tetragonal SnBi (space group I4̄m2); PET-OMat-S (machine-learned potential); atomic volume: 31.7 Å^3/atom